Calculated properties

Calculations on the gas-phase reaction Nb(OtBu)5 + H2O → Nb(OH)(OtBu)4 + tBuOH with transition-state theory on r2SCAN-D4//PBE0-D3(BJ) (remark: not checked against measurements; the saddle lies below the separated products; the reactants first form a complex; the barrier from the reactants' complex may be much higher) yield a log10 of the pseudo-first-order rate constant in s⁻¹ at 100 Pa of co-reactant and 200 °C of 4.0, a log10 of the pseudo-first-order rate constant in s⁻¹ at 100 Pa of co-reactant and 300 °C of 3.6 and a log10 of the pseudo-first-order rate constant in s⁻¹ at 100 Pa of co-reactant and 400 °C of 3.3.